At the DFT-HSE06 level, Sr2LuWO6 (space group C2/m) (+2.25% shear strain between [100] and [010]) shows a density of states within about 0.2 eV of the Fermi level of 0.305 states/eV per atom, an energy relative to the unstrained cell of 0.754 meV/atom and a shear stress of 0.822 GPa. According to DFT-PBEsol, MnPt₄ (space group I4/m, #87) (remark: not the ground state) has a density of states within about 0.2 eV of the Fermi level of 1.308 states/eV per atom, a spin polarisation near the Fermi level of 11.34 %, a shear modulus (Hill average) of 78.42 GPa, a Young's modulus (Hill average) of 212.2 GPa, an elastic constant C11 of 336.1 GPa and an elastic constant C12 of 183.9 GPa.